Y2IrNi in P21/m, (010)-oriented surface, 6.1 Å slab by HSE06 => density of states within about 0.2 eV of the Fermi level 0.587 states/eV per atom
Cu5Si2S7 in C2 by HSE06 => density of states within about 0.4 eV of the Fermi level 0.331 states/eV per atom
Sn3Pt2S10 in C2/m by r2SCAN+rVV10 => electron effective mass 0.71 m_e
Sc5HfZn6 in Cmmm, (010)-oriented surface, 7.0 Å slab by r2SCAN => surface energy 1.45 J/m2